Calculated properties

With r²SCAN, we obtain for GeSi3 (Cmcm) a volume of 20.7 Å³/atom.

With MACE-MPA-0 (machine-learned potential), we obtain for BiNbSe4 (Cmmm) (remark: without LO-TO splitting) a highest zone-center phonon frequency of 205 cm-1.

Calculations on CoFeNi2 (Pmm2) (+1% [001] uniaxial strain) with r²SCAN yield a net magnetic moment of 1.52 μB/atom.

Calculations on Cu7Al (R-3m) (-2.4% biaxial strain in the (11-20) plane) with GFN1-xTB (tight binding) yield a volume of 14.7 Å³/atom.